Calculated properties

SrCuInS3 (Cmcm) (-1.5% uniaxial strain along [001], other dimensions held) was studied in AK13, where its theoretical electronic band gap equals 1.15 eV.
Within DFT (r2SCAN), TiIr (Pm-3m) is found to have a DOS within ~0.2 eV of EF of 1.512 states/eV per atom and an average Fermi velocity of 3.488 10⁵ m/s.
Within BEEF-vdW, alpha-cristobalite GeO₂ (P4₁2₁2) is found to have a B0 of 26 GPa. In experiments on GeO2 (amorphous), the bulk modulus is 23.9 GPa.
orthorhombic KO (Cmce) (+1.5% uniaxial deformation along [100], cell otherwise fixed) was studied in B1WC, where its theoretical lowest direct band-gap energy E_dir equals 3.881 eV.
monoclinic HgNa₂SiSSe₃ (Cm) was studied in DFT (PBEsol), where its theoretical lowest direct band-gap energy E_dir equals 1.214 eV.
Within DFT (r2SCAN), orthorhombic CdCa₃S₄ (Pmmm) is found to have a theoretical lowest direct band-gap energy E_dir of 2.719 eV.
Within rev-vdW-DF2, trigonal Nb₃S₄Se₂ (P3m1) is found to have a heat of formation of -1.08 eV per atom.
Pt4CoNi5 (P4/mmm) was studied in DFT (LDA), where its average volume per atom equals 12.1 Å³/atom.